Within optB86b-vdW, NaPa3O8 (space group R-3m) is found to have an atomic volume of 13.8 Å^3/atom.
Within r2SCAN meta-GGA, hexagonal Al2LuB6 (space group P6/mmm) is found to have a solar absorption efficiency of a flat surface of 46 %, a LSPR quality factor −ε′/ε″ (λ = 633 nm) of 0.32 and a reflectance at 633 nm of 51 %.
Within r2SCAN meta-GGA, orthorhombic MgLiF3 (space group Cmcm) is found to have an atomic volume of 9.7 Å^3/atom.
Within r2SCAN meta-GGA, tetragonal Co4ScYGe2Si2 (space group P4/mmm) is found to have an atomic volume of 14.5 Å^3/atom.
orthorhombic AlGaSe3 (space group Cmc21) was studied in a calculation of effective masses (r²SCAN on HSE06+D3's structure, without spin-orbit coupling), where its absolute VBM offset between spin channels equals 0.00 eV.
Within PBEsol with the coupling to phonons, YO (space group Fm-3m) is found to have an electronic specific heat coefficient γ of 3.68 mJ/(mol K²).
Within r2SCAN meta-GGA, orthorhombic TiLa2O4S (space group Imm2) is found to have a density ρ of 4.85 g/cm³.
Mn2ZnAs2 (space group C2/m) was studied in r²SCAN+rVV10, where its CBM effective mass equals 0.49 m_0.